First-principles data

Q: What does PBE0 give for chalcopyrite AgGaS2 (I-42d)?
A: The net magnetization is 0.00 μ_B/atom.

Task: estimate the r2SCAN result for the (421) face of Ti₄Re₃Pd intermetallic (P4/mmm).
Answer: electron work function 3.95 eV

Q: What does r2SCAN give for Mg5Ag9 (Cm)?
A: The bulk modulus B_0 is 80 GPa.

Q: What does r2SCAN+U give for the lanthanum molybdenum oxide La₂Mo₂O₉ (Cmc2₁)?
A: The density is 5.48 g/cm3 and the decomposition energy ΔE_d (compound minus competing phases) is 103 meV per atom.

Task: estimate the r2SCAN result for Zn2Mn2GaRhO8 (P43212).
Answer: bulk modulus B_0 183 GPa

Q: What does r2SCAN+rVV10 give for K₃TlTaO₃F₃ (I4mm)?
A: The E_f is -2.74 eV atom⁻¹.

Q: What does r2SCAN give for Sn(PO4)F·H2O (P21/c)?
A: The E_f is -1.89 eV atom⁻¹.

Q: What does r2SCAN+rVV10 give for Ac₄TeSeS₄ (P2/m)?
A: The bulk modulus B_0 is 56 GPa.

Task: estimate the RPA, on RPBE's structures result for the (110) face of CaAu₅Al intermetallic (I-4m2).
Answer: adsorption energy of CO in the random phase approximation -0.31 eV

Q: What does r2SCAN give for the (113) surface of Ta2NiRh2Ir3 (P-4m2) (no spin)?
A: The electron work function is 4.80 eV.

Task: estimate the r2SCAN+U result for Ca₁₄Ti₁₃H₂O₃₉ (Pm).
Answer: V/N 11.6 A^3/atom

Task: estimate the HSE06 result for the lutetium copper zinc selenide LuCuZnSe₃ (R3m).
Answer: calculated smallest direct gap 2.27 eV

Q: What does r2SCAN+D4 give for GaAl2Se3 (P63/mcm)?
A: The net magnetization is 0.00 μ_B/atom.

Q: What does r2SCAN+rVV10 give for K₂SbAsF₁₀ (P1)?
A: The V/N is 15.2 A^3/atom.

Q: What does r2SCAN+rVV10 give for Ni₃GeTe₂ (P6₃/mmc)?
A: The E_f is -0.26 eV atom⁻¹.

Q: What does HSE06 give for the hafnium titanium oxide HfTiO₄ (P2₁2₁2)?
A: The calculated smallest direct gap is 4.34 eV.